Computed values

## intact O$_2$ molecule in the interstitial space of amorphous In–Ga–Zn oxide (In/Ga/Zn = 2/1/3)
DD-PBE0 results
remark: a learned potential made the glass; not checked against measurements, and a related check on crystals missed
standard deviation σ of the (0/-1) transition energy level over sites adjoining voids: 0.30 eV
standard deviation σ of the (-1/-2) transition energy level over sites adjoining voids: 0.34 eV